Within r2SCAN+rVV10, the (101) surface of tetragonal AgCuGa$_{4}$ (P4/mmm, No. 123) (6.8 Å thin film) (remark: doubtful: it includes the strain energy of another functional's geometry) is found to have a surface energy σ of 1.02 J/m².

A film, in (110) orientation, of Sr$_{2}$Ni$_{3}$ (~9 Å thick, outermost Sr replaced by Ba) was studied in r²SCAN, where its calculated bandgap equals 0.00 eV.